## AlCrSbO6 (space group P42nm, tetragonal)
r2SCAN+U results
antimony 5p occupation number per atom: 1.1
centre of gravity of the occupied Sb 5p states with respect to the top of the valence band: -5.25 eV
oxygen 2p occupation number per atom: 5.0
centre of gravity of the occupied O 2p states with respect to the top of the valence band: -3.14 eV

## Mn3Al2Si3O12 (space group Ia-3d, cubic)
r2SCAN+U results
oxygen 2p occupation number per atom: 5.2
centre of gravity of the occupied O 2p states with respect to the top of the valence band: -3.77 eV